Simulation summary

Fe2Ni5Pd5 in Pmm2, Pmm2 order with 38% unlike pairs | BEEF-vdW (remark: doubtful: it includes the strain energy of another functional's geometry) | total energy minus that of the Pmmm configuration in which 67% of pairs are unlike 8.035 meV per atom